YAlCO (space group No. 166), neutral Al_Y (next to 6 O), 32-atom supercell, referenced to the pure elements / r²SCAN+D3(BJ)-ATM / ΔE_f 2.68 eV
TaPd (space group No. 123), neutral V_Ta, tantalum-rich, 32 atoms/cell / DFT (PBEsol) / ΔE_f 2.26 eV